Simulation summary

α-beryllium oxide, La_Be defect, charge state +1 by r2SCAN meta-GGA -> distance from La to O (the 4 nearest O) 2.14 Å, stretching force constant between La and O (the 4 nearest O) 14.5 eV/Å²